Simulation summary

Zr2La2O7 (space group C2/m), +3% (001) biaxial strain, out-of-plane dimension fixed | HSE06 | calculated min. direct gap: 5.652 eV | strain energy E_s: 25.30 meV per atom | average of the two in-plane principal stresses (tension taken as positive): 7.131 GPa
Cd8Mg2SeSTe8 (space group P1), at 6 GPa | HSE06 | calculated min. direct gap: 2.046 eV